DFT results

With r²SCAN, we obtain for LuYIn2O6 (Imm2) an E_form of -2.72 eV atom⁻¹. With GGA-PBEsol, we obtain for Ta3CN2 (Ima2) an E_form of -1.02 eV atom⁻¹.